Computed values

r²SCAN on HSE06 geometries predicts that the zirconium interstitial in silicon (charge +1, spin 3/2, about Td symmetry, nucleus: Si with 4 Si at 2.35 to 2.36 Å, 8.06 Å from the atom with the most spin, mean of 24 alike) (remark: the isotropic part lacks core polarization) has an isotropic ²⁹Si hyperfine coupling a of -2.33 MHz and an axial ²⁹Si hyperfine coupling b (A∥ = a + 2b) of -0.07 MHz.
DD-PBE0 on HSE06 geometries gives F on C's site next to a vacancy of Si in 4H-SiC [P63mc] (4H polytype, charge +1, spin 1, on the hexagonal site of Si and the quasi-cubic site of C, about Cs symmetry, nucleus: Si with 4 C at 1.83 to 1.91 Å, 1.83 Å from the atom with the most spin, mean of 2 alike, the higher in isotropic coupling's size of 2 such) (remark: the isotropic part lacks core polarization) an isotropic ²⁹Si hyperfine coupling a of 11.7 MHz and an axial ²⁹Si hyperfine coupling b (A∥ = a + 2b) of 0.08 MHz.